Computed values

r2SCAN run on CrZrN2 (space group #12), parallel spins finished: density of states within about 0.4 eV of the Fermi energy = 0.333 states/eV per atom, spin polarization near the Fermi level = 8.11 %, largest single-site spin moment (m_max) = 2.716 μ_B